First-principles data

compound & symmetry & theory & electronic DOS at the Fermi energy [per eV per atom] \\
\hline
Sr2GaSbP & P21/m & r2SCAN+rVV10 & 0.43 \\
Ag3GeTe4 & I-42m & r2SCAN+rVV10 & 0.59 \\
Ca3Co4Ga4 & I-43m & r2SCAN & 0.28 \\
C2Hf4Si & Cmcm & r2SCAN & 0.33 \\
TiW & P2_1/m & r2SCAN & 1.34 \\
AlGaMg2Zr2 & P-6m2 & r2SCAN & 0.29 \\
Mg5Pd & Pmma & r2SCAN & 0.37 \\
BaGaGeZn2 & I4mm & r2SCAN & 0.33 \\